TiW3 (Immm); GGA-PBEsol; volume per atom: 15.6 Å³ per atom
Ag4AlGa3Te8 (Cm); r²SCAN; volume per atom: 31.0 Å³ per atom
As2CV2 (R-3m); r²SCAN+D3(BJ); volume per atom: 14.6 Å³ per atom
GeHgNa2S4 (Fmm2); HSE; volume per atom: 25.3 Å³ per atom
Cu2MoTi3 (P4/mmm); PET-OMAD-S (machine-learned potential); volume per atom: 14.5 Å³ per atom
Ge2Pd7Sc (I4/mmm); GGA-PBEsol; volume per atom: 15.8 Å³ per atom
Ba3OS4Si (R3m); r²SCAN; volume per atom: 28.0 Å³ per atom
Hf2Se7Te3Zr3 (Cm); r²SCAN+D3(BJ); volume per atom: 27.2 Å³ per atom
AuCuSn8 (C222); GGA-PBEsol; volume per atom: 24.1 Å³ per atom
Mg2S3SeZn2 (P4/mmm); r²SCAN; volume per atom: 17.6 Å³ per atom
Ni2Se3 (R-3c); vdW-DF3-opt1; volume per atom: 17.0 Å³ per atom
BrF4I3Rb4 (Amm2); r²SCAN; volume per atom: 29.5 Å³ per atom